Calculated properties

Ruddlesden-Popper O₄Sr₂Ti (space group I4/mmm), +4.5% shear strain between [110] and [001] | SOGGA11 (remark: doubtful) | directionally averaged hole effective mass (harmonic mean) 1.836 mₑ
triclinic C₆H₅FN₂ (space group P1̄), at 3 GPa | rVV10 (remark: doubtful) | directionally averaged hole effective mass (harmonic mean) 4.252 mₑ
triclinic C₁₀H₁₂As₂O₄ (space group P1̄) | r2SCAN+D4 (remark: doubtful) | directionally averaged hole effective mass (harmonic mean) 5.497 mₑ
rhombohedral Pb₅Se₃Te₂ (space group R3̄m) | PBEsol (remark: doubtful) | directionally averaged hole effective mass (harmonic mean) 0.103 mₑ